Calculated properties

ordered FeSe0.25S0.75, 2D sheet by PBEsol (remark: doubtful: the cell and its end members may not have kept one structure) → mixing energy relative to isostructural FeS and FeSe sheets -4.047 meV atom⁻¹
ordered FeSe0.5S0.5, 2D sheet by PET-OMat-S (machine-learned potential) (remark: doubtful: the cell and its end members may not have kept one structure) → mixing energy relative to isostructural FeS and FeSe sheets -1.501 meV atom⁻¹